DFT results

formula, space group, case, method, remark, result
BaMg2O3, Immm, Li interstitial defect, a hydrogen-like model (on r2SCAN's band mass), a hydrogen-like estimate, donor ionization energy ΔED from the conduction band edge 0.03 eV; deepest defect level measured from the nearest band edge 0.03 eV
ordered Sb2Se2.25S0.75, P-1, Fe atom occupying a Sb lattice site, "r2SCAN+rVV10, against HSE06's band edges", -, donor ionization energy ΔED from the conduction band edge 1.37 eV; EA − EV 0.95 eV; deepest defect level measured from the nearest band edge 0.54 eV
scheelite erbium orthovanadate, -, C interstitial defect, "r2SCAN, against HSE06's band edges", 4f levels left out, donor ionization energy ΔED from the conduction band edge 0.15 eV; deepest defect level measured from the nearest band edge 1.85 eV
CaMgTi2O6, R3, H interstitial defect, "r2SCAN, against HSE06's band edges", -, donor ionization energy ΔED from the conduction band edge 1.19 eV; deepest defect level measured from the nearest band edge 1.19 eV; H⁺ interstitial formation energy at the top of the valence band (chemical potential from H2 gas) -2.18 eV
Sr3Ga3SbSi2O14, P321, Na interstitial defect, "r2SCAN, against HSE06's band edges", -, donor ionization energy ΔED from the conduction band edge 0.80 eV; EA − EV 4.85 eV; deepest defect level measured from the nearest band edge 0.80 eV
TeSeO4, Ima2, Ir on Te's site, "r2SCAN, against HSE06's band edges", -, donor ionization energy ΔED from the conduction band edge 3.11 eV; EA − EV 2.02 eV; deepest defect level measured from the nearest band edge 2.02 eV
α-alumina, -, Cu atom occupying an Al lattice site, "r2SCAN, against HSE06's band edges", -, donor ionization energy ΔED from the conduction band edge 7.05 eV; EA − EV 3.21 eV; deepest defect level measured from the nearest band edge 3.21 eV; defect luminescence band maximum 3.82 eV; classical energy barrier to non-radiative capture at the defect 3.43 eV
Bi2GeS4, R-3m, interstitial Li, a hydrogen-like model (on r2SCAN+rVV10's band mass), a hydrogen-like estimate, donor ionization energy ΔED from the conduction band edge 0.00 eV; deepest defect level measured from the nearest band edge 0.00 eV
ordered Ga1.5Al0.5O3, P-1, Ag interstitial defect, a hydrogen-like model (on r2SCAN's band mass), a hydrogen-like estimate, donor ionization energy ΔED from the conduction band edge 0.04 eV
tungsten hexaazide, P-3, Ru interstitial defect, "r2SCAN+rVV10, against HSE06's band edges", -, donor ionization energy ΔED from the conduction band edge 0.55 eV; deepest defect level measured from the nearest band edge 1.26 eV
Si2ON2, Cmc21, interstitial Ag, "r2SCAN, against HSE06's band edges", -, donor ionization energy ΔED from the conduction band edge 1.66 eV; EA − EV 4.95 eV; deepest defect level measured from the nearest band edge 1.66 eV
ordered ZnSn0.5Si0.5P2, I-4, Se interstitial defect, "r2SCAN, against HSE06's band edges", -, donor ionization energy ΔED from the conduction band edge 1.44 eV; deepest defect level measured from the nearest band edge 0.51 eV
Cu2ZnSiTeSe3, Cm, Ni atom occupying a Cu lattice site, "r2SCAN, against HSE06's band edges", -, donor ionization energy ΔED from the conduction band edge 0.92 eV; deepest defect level measured from the nearest band edge 0.41 eV; dopant acceptor level above the VBM 1.31 eV
Bi2MoO6, Aea2, N atom occupying an O lattice site, "r2SCAN, against HSE06's band edges", -, donor ionization energy ΔED from the conduction band edge 1.66 eV
α-Y2TiO5, -, Cl interstitial defect, "r2SCAN, against HSE06's band edges", -, donor ionization energy ΔED from the conduction band edge 3.98 eV; EA − EV 1.20 eV; deepest defect level measured from the nearest band edge 1.20 eV
ordered Hg0.25Zn0.75O, Pmn21, Cu atom occupying a Zn lattice site, "r2SCAN, against HSE06's band edges", -, donor ionization energy ΔED from the conduction band edge 0.41 eV; deepest defect level measured from the nearest band edge 0.41 eV
n = 3 Ruddlesden–Popper Sr4Ti3O10, -, Si atom occupying a Ti lattice site, "r2SCAN, against HSE06's band edges", -, donor ionization energy ΔED from the conduction band edge 2.58 eV; deepest defect level measured from the nearest band edge 0.78 eV
Hg3ZnS4, P-43m, interstitial F, "r2SCAN+rVV10, against HSE06's band edges", -, donor ionization energy ΔED from the conduction band edge 0.70 eV; EA − EV 0.34 eV; deepest defect level measured from the nearest band edge 0.34 eV
La3Sc5O12, Ia-3d, Au atom occupying a Sc lattice site, "r2SCAN, against HSE06's band edges", -, donor ionization energy ΔED from the conduction band edge 3.85 eV; EA − EV 2.44 eV; deepest defect level measured from the nearest band edge 2.44 eV
zinc azide, P21/c, Ge atom occupying a N lattice site, "r2SCAN+rVV10, against HSE06's band edges", -, donor ionization energy ΔED from the conduction band edge 2.23 eV; EA − EV 2.98 eV; deepest defect level measured from the nearest band edge 2.23 eV; defect luminescence band maximum 2.08 eV; classical energy barrier to non-radiative capture at the defect 1.19 eV
In7Te10, R32, Mg interstitial defect, "r2SCAN+rVV10, against HSE06's band edges", -, donor ionization energy ΔED from the conduction band edge 1.01 eV; deepest defect level measured from the nearest band edge 0.71 eV
Sn3GeO5, P21, Al interstitial defect, a hydrogen-like model (on r2SCAN's band mass), a hydrogen-like estimate, donor ionization energy ΔED from the conduction band edge 0.02 eV
Zn4V2O9, P21, Ta atom occupying a vanadium lattice site, "r2SCAN, against HSE06's band edges", -, donor ionization energy ΔED from the conduction band edge 3.34 eV; deepest defect level measured from the nearest band edge 0.65 eV
α-PbO2-type magnesium fluoride, -, S interstitial defect, "r2SCAN, against HSE06's band edges", -, donor ionization energy ΔED from the conduction band edge 5.45 eV; EA − EV 6.21 eV; deepest defect level measured from the nearest band edge 4.21 eV
thoreaulite (SnTa2O6), -, Fe interstitial defect, "r2SCAN, against HSE06's band edges", -, donor ionization energy ΔED from the conduction band edge 0.52 eV; deepest defect level measured from the nearest band edge 1.31 eV
Ca6Si2O, P21/c, Na interstitial defect, a hydrogen-like model (on r2SCAN's band mass), a hydrogen-like estimate, donor ionization energy ΔED from the conduction band edge 0.01 eV; deepest defect level measured from the nearest band edge 0.01 eV
BeSnP2, I-42d, interstitial Li, a hydrogen-like model (on r2SCAN's band mass), a hydrogen-like estimate, donor ionization energy ΔED from the conduction band edge 0.04 eV; deepest defect level measured from the nearest band edge 0.04 eV
orthorhombic yttrium tungstate, Pbcn, Ag interstitial defect, "r2SCAN, against HSE06's band edges", -, donor ionization energy ΔED from the conduction band edge 1.26 eV; EA − EV 5.04 eV; deepest defect level measured from the nearest band edge 1.26 eV
ordered Ga0.5Al0.5As0.5P0.5, R3m, Al vacancy, "r2SCAN, against HSE06's band edges", -, donor ionization energy ΔED from the conduction band edge 1.36 eV; EA − EV 0.74 eV; deepest defect level measured from the nearest band edge 0.97 eV
Zn3BeSe4, P-43m, Ti atom occupying a Zn lattice site, "r2SCAN, against HSE06's band edges", -, donor ionization energy ΔED from the conduction band edge 1.41 eV; deepest defect level measured from the nearest band edge 1.41 eV
beta′-Mg9Si5, -, Ag interstitial defect, a hydrogen-like model (on r2SCAN's band mass), a hydrogen-like estimate, donor ionization energy ΔED from the conduction band edge 0.00 eV; deepest defect level measured from the nearest band edge 0.00 eV
protoenstatite (magnesium metasilicate), -, Ru interstitial defect, "r2SCAN, against HSE06's band edges", -, donor ionization energy ΔED from the conduction band edge 1.99 eV; deepest defect level measured from the nearest band edge 3.22 eV; EA − EV 4.64 eV